Compound & Symmetry & System & Method & Remark & Result & experimental value \\
\hline
MgCuPCl & R3m & - & DFT-LDA & doubtful: it includes the strain energy of another functional's geometry & formation energy per atom -0.7 eV atom⁻¹ & - \\
ZrTi$_{3}$O$_{8}$ & No. 21 & - & GGA-PBE & - & CBM effective mass 0.68 m_e & - \\
Ni$_{4}$GeSi$_{3}$ & No. 38 & (001)-plane biaxial strain: +1.5%, cell clamped out of plane & r²SCAN & - & mean density of states in a window of roughly ±0.2 eV centred on E$_{F}$ 0.283 states/eV per atom; total energy per atom referenced to zero strain 5.705 meV per atom; direction-averaged in-plane stress σ$_{ip}$ (positive for tension) 5.060 GPa & - \\
NiAs-type SnCu & - & - & GGA-PBE & - & unit-cell parameter a 4.201 angstrom; c lattice constant 5.069 angstrom; theoretical density 7.813 g/cm^3; mean nearest-neighbor separation 2.636 angstrom & a = 4.198, c = 5.096 Å (NiAs type) \\
MgYAuPb & F-43m & +1% biaxial strain in the (001) plane & MS2 & - & mean atomic volume 23 Å3/atom & - \\
InScN$_{2}$ & No. 156 & - & DFT-LDA & - & direction-averaged hole mass m$_{h}$ (harmonic mean) 0.603 m_e & - \\
TaNbSiGe & No. 25 & at a pressure of 3 GPa & DFT-LDA & - & mean density of states in a window of roughly ±0.2 eV centred on E$_{F}$ 0.375 states/eV per atom & - \\
InGa$_{5}$Al$_{2}$N$_{8}$ & No. 119 & (001)-plane biaxial strain: +1%, cell clamped out of plane & GLLB-SC & - & direction-averaged hole mass m$_{h}$ (harmonic mean) 0.486 m_e & - \\